* yttrium iron cobalt germanide (Y2FeCoGe4) (space group C2), +0.75% biaxial strain in the (001) plane: DFT-PBEsol calculated energy gap 0.00 eV
* Ni4Ag3In3 intermetallic (space group P2/m): DFT-r2SCAN DOS within ~0.2 eV of E_F 0.546 states/eV per atom, shear modulus (VRH average) 30.80 GPa, Young's modulus (Voigt–Reuss–Hill average) 84.56 GPa, Poisson's ratio (Hill) 0.373, aggregate compressional wave velocity V_P 4.113 km/s, transverse elastic wave velocity in the polycrystal 1.853 km/s
* magnesium germanide (MgGe6) (space group Cmcm): DFT-r2SCAN formation energy 0.19 eV per atom
* Al4 O8 Si1 (space group C2/m): MACE-MPA-0 (machine-learned potential) incompressibility 187 GPa [lab value: Al4 O8 Si1 (mullite, Pbam): bulk modulus = 166.5 GPa (single crystal, 298 K, derived from single-crystal elastic constants, resonant ultrasound spectroscopy)]